Computed values

Formula	Case	Method	Remark	Result
a free-standing (101) film of 8 cation layers cut from polar orthorhombic (Pca21) HfO2	polar axis c, with 1 H2O taken up on each face per 36 Å² cell	LDA on r2SCAN+rVV10 geometries	the same calculation in r2SCAN+rVV10 missed its lab check; includes the effect of the field from its faces' net charge; it may have no barrier to the lower form; only metastable	adsorption energy per H2O relative to the bare film (negative if favorable) -2.628 eV
freestanding ZrO2 membrane with (001) faces and 2 cation layers, derived from the polar oIII polymorph (Pca2_1)	polar axis c, with 2 × (O replaced by 2 F) on each face per 27 Å² cell, faces named by its polarization as cut	r2SCAN on r2SCAN+rVV10 geometries	not checked against measurements; the film left that phase as it relaxed, and what it became depends on the search; rough, as the bare film leaves this phase	substitution energy per O replaced with 2 F, relative to the clean slab, with HF as reactant and H2O as by-product (negative if exothermic) -2.407 eV
freestanding Hf0.5Zr0.5O2 membrane with (101) faces and 8 cation layers, derived from the polar oIII polymorph (Pca2_1)	polar axis c, Hf and Zr in alternate planes, with 2 H2O taken up on each face per 37 Å² cell	LDA on r2SCAN+rVV10 geometries	the same calculation in r2SCAN+rVV10 missed its lab check; includes the effect of the field from its faces' net charge; it may have no barrier to the lower form; only metastable	adsorption energy per H2O relative to the bare film (negative if favorable) -1.957 eV